compound, space group, system, functional, remark, result
H_i near the interfaces of the HfO2/SiO2/Si(110) stack, -, "2.3 Å into the amorphous HfO2 from interface 3, the second interface of SiO2 with HfO2, bonded to 1 O at charge +1, bonded to 3 Hf at charge -1", HSE06, one site in one model; its depth differs with its charge; this method missed its lab check, defect effective U parameter centered on charge state 0 -3.56 eV
SiCl2OC(CH3)(CHC(CH3)(O))/CoSi(100) (Co/Si termination), -, -, rev-vdW-DF2, -, Si–Cl bond length in the adsorbate 2.10 Å
gaseous Fe(CO)3(NMe3), -, name: tricarbonyl(trimethylamine)iron, PBE0-D3(BJ)//ωB97X-D3(BJ), not checked against measurements; a ground state's spin is unsure, adiabatic ionization energy 6.31 eV
m-hafnium(IV) oxide, -, "molybdenum on the hafnium site (MoHf), spin magnetic moments of 2 and 3 μB in charge states 0 and -1, respectively", HSE06, -, "configuration coordinate displacement ΔQ for the 0/-1 transition 3.05 amu^½ Å; largest atom displacement on changing charge state, 0/-1 0.30 Å"
Zn adatom on W(110), -, -, rev-vdW-DF2, this method missed its lab check, adsorption energy ΔE_ads (exothermic negative) -1.50 eV; formation energy against Zn(s) -0.40 eV
Nb3Bi, Pm-3n, r2SCAN structure, r2SCAN + spin-orbit coupling, -, vF (Fermi-surface average) 3.18 ×10⁵ m/s
amorphous In-Ga-Zn oxide (In:Ga:Zn = 5:1:3), -, "In atom (bonded to 5 O; to 6 O without the defect; 2.99 Å from the defect) at interstitial H (charge -1; as H on metal; nearest metals Zn at 1.6 Å, Zn at 1.7 Å, Zn at 2.9 Å, In at 2.9 Å and Ga at 3.0 Å)", HSE06 on r2SCAN geometries, "such values missed their lab check, which had only other elements; a learned potential made the glass; usually not the lowest form at this charge", nuclear quadrupole interaction constant C_Q(¹¹⁵In) 258 MHz
one extra H2O molecule (intact or dissociated into two OH groups) in amorphous In-Ga-Zn-O (In:Ga:Zn = 1:3:6), -, "at a site beside a void where it rests at charge 0 as two hydroxyls, with O bonded to Ga at 1.86 Å, Ga at 1.90 Å, and O bonded to Zn at 1.97 Å, Zn at 2.04 Å, Zn at 2.07 Å", HSE06 (relaxed in HSE06), "a learned potential made the glass; not checked against measurements, and a related check on crystals missed; one site in one model", ΔE(molecule → 2 OH) -1.10 eV
nitrogen substituting for oxygen in amorphous indium gallium zinc oxide (In:Ga:Zn = 3:1:2), -, "charge +1, as N bonded to an O, with O bonded to Ga at 1.87 Å, In at 2.25 Å, In at 2.40 Å, and N bonded to In at 2.11 Å, In at 2.18 Å, In at 2.18 Å", r2SCAN, a learned potential made the glass; the holes would rather be in the valence band, d(O–N) 1.552 Å; wavenumber of the highest harmonic normal mode of the defect in a frozen host 761 cm-1; Bader charge of that O -0.95 e; Bader charge of that N -0.85 e
transition state of the gas-phase reaction CoCp(CO)2 + C6H5OH → Co(OC6H5)(CO)2 + CpH, -, "singlet path; second reactant: a molecular model of a phenolic hydroxyl; surface modeled: an oxidised carbon mask, or a resist", ωB97X-D3(BJ), -, r(H–C) for the bond being formed 1.29 Å; Mayer bond order of the forming H-C bond 0.58
otherwise H-covered GaN(0001)-(2×2) N-adatom surface, -, "reaction C2H5* + H* → C2H6(g) (recombinative desorption) at an adatom and the nearest rest atom (N-C2H5 and Ga-H), 1.05 nm² surface cell", transition-state theory on RPBE//r2SCAN+rVV10, r2SCAN+rVV10 missed its lab check on barriers; the reference surface relaxed to a lower form, log10(k/s⁻¹) at 700 °C -2.0; log10(k/s⁻¹) at 900 °C 1.1; log10(k/s⁻¹) at 1100 °C 3.3
AlClI/θ-CuAl2(001) (Al-terminated), -, -, r2SCAN+rVV10//rev-vdW-DF2, the same calculation in rev-vdW-DF2 missed its lab check, "reaction energy to form it from solid aluminum and gaseous HCl, HI and H2 -3.25 eV"
As on In's site near the interface of Al2O3 on In-terminated InAs(001), -, "6.8 Å into the InAs from interface 1, the upper cation-terminated (001) face of InAs against Al2O3, at a site bonded to 4 As, Fermi level at the VBM of InAs, against grey As and tetragonal In", HSE06, one site in one model; a hybrid's energy for a metal is a doubtful reference; not checked against measurements, defect formation energy E_f for q = +2 1.03 eV; defect formation energy E_f for q = +1 1.50 eV; defect formation energy E_f for q = 0 2.03 eV
α-aluminum(III) oxide, -, "phosphorus on the aluminum site (PAl), q = +2, point group C3", r2SCAN, -, ⟨d(P–O)⟩ over 3 O neighbors of the defect P 1.687 Å; net integrated spin magnetization 0 Bohr magnetons
"freestanding Hf0.5Zr0.5O2 membrane with (-111) faces and 8 cation layers, derived from the monoclinic P21/c polymorph", -, "ordering: alternating Hf/Zr planes, surface substitution: O → 2 F, substitutions per face per cell: 4, cell area: 44 Å²", r2SCAN+rVV10, not checked against measurements, mean bond length of F bound to 3 cations (inside the film) 2.29 Å; mean Bader charge of F bound to 3 cations (inside the film) -0.79 e
organosilicate glass (SiCOH) with one methyl group to each Si (modelled as Si22C22O33H66), -, "one CH4 molecule, at one cell's lowest site, centred 2.07 Å from the nearest atom of the undisturbed glass, closest contact H to H 2.50 Å", PBE0-D3(BJ) on r2SCAN+rVV10 geometries, not checked against measurements; the glass is a bond-switching model, "incorporation energy E_inc (free-gas reference, negative means bound) -0.25 eV"
hcp titanium, -, "indium at a substitutional site neighboring the vacancy (InTi–VTi), at the lowest point of the migration energy curve", PBEsol, a rival form or path lies close; this method missed its lab check, relaxation volume -2.7 Å^3
gas-phase reaction SeH(nPr) → SeH2 + propene, -, -, ωB97M(2)//PBE0-D3(BJ), not checked against measurements, "ΔH‡ (298 K), one step 277.8 kJ mol⁻¹"
C, Fd-3m, "S on C's site, charge 0", r2SCAN, such values missed their lab check, "mean C 1s BE shift vs. defect-free bulk in the initial-state approximation (2 atoms 1.7 Å from the defect centre, lower-valued of 2 groups at this distance) -0.88 eV; carbon 1s initial-state chemical shift in binding energy, referenced to the perfect lattice and averaged over the 2 atoms in the higher-valued of 2 distinct sets lying 1.7 Å from the centre of the defect 0.56 eV; initial-state C 1s core-level shift (CLS) in binding energy vs. pristine bulk, mean over 4 atoms 2.4 Å from the defect centre 0.05 eV; initial-state C 1s core-level shift (CLS) in binding energy vs. pristine bulk, mean over 2 atoms 2.6 Å from the defect centre 0.19 eV; C 1s binding energy shift from the defect-free crystal in the initial-state approximation, for one atom 2.7 Å from the defect centre (lower value of 2 site types at this distance) -0.35 eV; carbon 1s initial-state chemical shift in binding energy, referenced to the perfect lattice and averaged over the 4 atoms in the higher-valued of 2 distinct sets lying 2.7 Å from the centre of the defect 0.37 eV"
As dangling bond (back-bonded to two Ga and one Al) near the Al2O3/As-terminated GaAs(001) interface, -, "1.0 Å into the GaAs from interface 2, the lower As-terminated (001) face of GaAs against Al2O3, total charge 0, reaction: As-H → bare As + H in a nearby bond", HISS, one path at one site in one model; the bonds that change differ from those named; not checked against measurements, activation barrier in the forward direction 1.81 eV
gas-phase EI fragmentation pathway CF3CHFCHF2 + e⁻ → CF3CHFCHF + F⁺ + 2e⁻, -, "parent molecule: 1,1,1,2,3,3-hexafluoropropane", PBE0-D3(BJ)//ωB97X-D3(BJ), -, 0 K thermochemical threshold energy 22.25 eV
MoSe2/CuBiP2Se6 heterostructure (monolayer on polar monolayer), -, "2×2 overlayer on a 1×1 polar layer strained to match it, going from the state polarized away from MoSe2 to the state polarized toward it", HSE06-D3(BJ) on r2SCAN+rVV10 geometries, "not checked against measurements; probably too large, from the D3 term", energy change per unit area -2.74 meV Å⁻²
polar dissociation of an isolated GaCl2I molecule to GaClI⁺ and Cl⁻ by electron impact, -, -, CCSD(T)//ωB97X-D3(BJ), not checked against measurements, 0 K thermochemical threshold energy 8.23 eV
"monoclinic ZrO2, space group P21/c, with Ce substituted on 6.25% of the cation sublattice", -, "film constrained in plane to the (001) net of the polar phase, biaxially strained by +1%, own lowest-energy orientation, alloy modeled by one Zr30Ce2O64 SQS", LDA, not checked against measurements, theoretical bandgap (counting any defect levels) 2.29 eV
a-InGaZnO4 at a low density of 5.24 g/cm³, -, "Zn atom (bonded to 4 O; 3.58 Å from the defect) at an O vacancy holding one H (charge +1; as H on metal; the missing O was bonded to 1 In, 1 Ga and 1 Zn; nearest metals Ga at 1.5 Å, Zn at 2.4 Å, In at 3.3 Å, Zn at 3.4 Å and Zn at 3.4 Å)", r2SCAN, such values missed their lab check; a learned potential made the glass, C_Q (e²qQ/h) of ⁶⁷Zn -18.9 MHz; quadrupole asymmetry parameter η 0.68
4H-SiC, P63mc, "Mn on Si's site, 4H polytype, charge -2, spin 5/2, on the hexagonal site of Si, about C3v symmetry, nucleus: C with 4 Si at 1.88 to 1.90 Å, 3.61 Å from the atom with the most spin, mean of 3 alike", PBEsol on HSE06 geometries, -, isotropic HFCC for ¹³C 0.80 MHz; dipolar ¹³C hyperfine coupling constant T (A∥ = a_iso + 2T) 0.34 MHz; net spin within the atom's Voronoi cell 0.008 electrons
La on Si's site in a stack of amorphous SiO2 between Ru(0001) electrodes with 1.1 more O per nm², -, "2.8 Å from the electrode's outer plane at interface 1, at a site bonded to 4 O, 10.5×10¹³ per cm²", LAK, one site in one model; includes another atom's leaving its site; not checked against measurements, formation energy at the electrode's Fermi level (against double hcp La and Si) -1.77 eV
Co segregated at the Σ5 (310)[001] symmetric tilt grain boundary in bcc Nb, -, 0.86 nm² per solute atom, PBEsol, "the same calculation in r2SCAN missed its lab check; the two sides sheared, so it depends on the coverage", "solute binding energy at the most stable site relative to a substitutional site in bulk Nb, negative if bound -0.87 eV"
H interstitial in a TiN(001)/amorphous Al2O3/TiN(001) stack, -, "7.4 Å from the electrode's outer plane at interface 1, in the amorphous Al2O3, 8.6×10¹³ per cm²", r2SCAN, one site in one model, "q at EF of the electrode -1 e; Bader electrons gained by the electrode from the defect -0.67; charge state of the H atom by Bader charge partitioning -0.78 e; distance from the H atom to its nearest bonded neighbour, Al 1.62 Å"
surface reaction CHCHCHCHCH(ads) + O(ads) → CHCHCHCHC(ads) + OH(ads) on Ru(0001), -, -, RPBE//rev-vdW-DF2, -, activation energy Ea (reference: reactants adsorbed separately) 1.37 eV
"gas-phase electron–Nb(O)H2 collision process yielding the Nb(O)H⁺ fragment ion, a neutral H atom and 2 free electrons", -, -, PBE0-D3(BJ)//ωB97X-D3(BJ), not checked against measurements, 0 K thermochemical threshold energy 10.42 eV
YSi, Cmcm, stoichiometric crystal, PBEsol + transition-state theory with r2SCAN vibrations, the same calculation in r2SCAN missed its lab check on diffusion in compounds; a lower path may exist, "Ea of the net-transport (non-tracer) diffusivity of Si along b at 300 °C 4.16 eV; lg D of Si parallel to b at 100 °C, mass-transport diffusivity rather than tracer diffusivity, D in cm² s⁻¹ -56.0; lg D of Si parallel to b at 300 °C, mass-transport diffusivity rather than tracer diffusivity, D in cm² s⁻¹ -36.3; lg D of Si parallel to b at 400 °C, mass-transport diffusivity rather than tracer diffusivity, D in cm² s⁻¹ -30.9"